DFT results

Q: What does GGA-PBEsol give for AsB₄NP₂ (space group Amm2)?
A: The a-axis lattice constant is 3.110 angstrom, the b is 6.230 angstrom, the c-axis lattice parameter is 8.773 angstrom, the calculated density is 3.793 g/cm3, the avg. NN distance rNN is 1.790 angstrom and the shortest As–neighbor distance in the first coordination shell is 1.941 angstrom.